## Pt2CuAl4 intermetallic (P4/mmm)
MS2 results
remark: doubtful: it includes the strain energy of another functional's geometry
E_form: -0.74 eV per atom

## cadmium zinc selenide CdZn6Se7 (R3m)
PBEsol results
E_form: -0.64 eV per atom

## ZrTiPt (P4/nmm)
SCAN results
remark: doubtful: it includes the strain energy of another functional's geometry
E_form: -0.88 eV per atom

## BaMgS2 (Pmmn)
vdW-DF3-opt1 results
E_form: -1.95 eV per atom

## Na2CdSiSe4 (I-42m)
MACE-MPA-0 (machine-learned potential) results
E_form: -0.78 eV per atom

## potassium lithium thorium sulfide K2Li2ThS4 (C2/m)
HSE06 results
remark: doubtful: it includes the strain energy of another functional's geometry
E_form: -1.73 eV per atom

## ordered Mg0.75Cd0.25S (R-3m)
r2SCAN results
E_form: -1.45 eV per atom

## RhPtAs (F-43m)
vdW-DF2 results
remark: doubtful: it includes the strain energy of another functional's geometry
E_form: 0.17 eV per atom

## ordered GaAs0.2Sb0.8 (Cm)
PBEsol+D3(BJ) results
remark: doubtful: it includes the strain energy of another functional's geometry
E_form: -0.09 eV per atom

## GaBr2I (P63/mmc)
LDA results
remark: doubtful: it relaxed to a cell whose proportions differ from the given one's by over 8%
E_form: -0.57 eV per atom

## rubidium zinc oxide Rb2ZnO2 (Ibam)
r2SCAN+D3(BJ) results
E_form: -1.47 eV per atom

## VCo3S4 (P-43m)
PBEsol results
E_form: -0.61 eV per atom

## Mo2CuRuNi2Ga2 (C222)
LDA results
remark: doubtful: it includes the strain energy of another functional's geometry
E_form: -0.07 eV per atom

## barium tantalum oxide BaTa2O6 (P-31m)
LDA results
remark: doubtful: it includes the strain energy of another functional's geometry
E_form: -3.32 eV per atom

## barium copper palladium oxide Ba4CuPdO6 (C2/m)
r2SCAN results
E_form: -2.19 eV per atom

## MoSn3S7Se (P3m1)
TPSS results
remark: doubtful: it includes the strain energy of another functional's geometry
E_form: -0.37 eV per atom

## ordered Ba0.5Ca0.5AuAg (P-3m1)
r2SCAN results
E_form: -0.57 eV per atom

## Mg7ZnGe4 (P-43m)
HSE06 results
E_form: -0.27 eV per atom

## MnCo4Ga3 (R-3m)
SevenNet-0 (machine-learned potential) results
E_form: -0.27 eV per atom

## HfWPt4 intermetallic (Pmmm)
r2SCAN results
E_form: -0.69 eV per atom

## hafnium tantalum nickel germanide HfTaNi2Ge4 (P4mm)
r2SCAN results
E_form: -0.38 eV per atom

## MgScGa6 intermetallic (P4/mmm)
PBEsol results
E_form: -0.29 eV per atom

## yttrium bismuth oxide YBiO3 (R3c)
LDA results
remark: doubtful: it includes the strain energy of another functional's geometry
E_form: -2.71 eV per atom

## RuIr2 intermetallic (P-3m1)
RPA@PBEsol results
remark: doubtful: it includes the strain energy of another functional's geometry
E_form: 0.00 eV per atom